DFT results

compound & space group & theory & shear modulus [GPa] & Young's modulus [GPa] \\
\hline
GdNaO$_{6}$Ti$_{2}$ & Pmn2$_{1}$, orthorhombic & r2SCAN & 84 & 215 \\
AuAs2 & C2/c & r2SCAN & 23 & 61 \\